At the PBEsol level, tetragonal Pb<sub>2</sub>Sn<sub>2</sub>STe<sub>3</sub> (P4mm) shows a power reflection coefficient at 589 nm of 67.31 %, a real refractive index (589 nm) of 4.726, a real refractive index (193 nm) of 1.192 and an imaginary refractive index (193 nm) of 1.833.
According to PBEsol, orthorhombic Sn<sub>2</sub>LaPt (Cmcm) has a volume of 23.7 Å³ per atom.
At the HSE06+D3 level, CO2 (P42/mnm) (at 0.5 GPa) shows a calculated band gap of 8.35 eV.
According to HSE06, MnCr2SiSe6 (R3) (+1% biaxial strain in the (0001) plane) has a strain perpendicular to the (0001) plane of -0.822 %.
At the r2SCAN level, Fr2TeCl6 (Fm-3m) (+0.8% biaxial strain in the (110) plane) (remark: doubtful) shows a CBM effective mass of 0.72 m_0.
At the r2SCAN level, orthorhombic Bi<sub>2</sub>GeO<sub>5</sub> (Cmc2<sub>1</sub>) shows a ΔH<sub>f</sub> of -1.56 eV/atom.
According to PBEsol, trigonal CoPtPd<sub>2</sub>Si<sub>5</sub> (P3m1) (under uniaxial strain of +3% in the [0001] direction) has a mean density of states in a window of roughly ±0.2 eV centred on E<sub>F</sub> of 0.362 states/eV per atom and a uniaxial tensile stress (negative in compression) of 3.657 GPa.
According to PET-OMat-S (machine-learned potential), orthorhombic ZnRhSi<sub>2</sub> (Pmmn) has a volume of 14.8 Å³ per atom.